First-principles data

gaseous MgClI, name: chloroiodomagnesium; CCSD(T)//ωB97X-D3(BJ) (remark: not checked against measurements); adiabatic ionisation energy: 9.65 eV; EA_vert: 0.51 eV; adiabatic electron affinity: 1.18 eV; E(neutral) − E(anion) at the anion's equilibrium geometry: 1.90 eV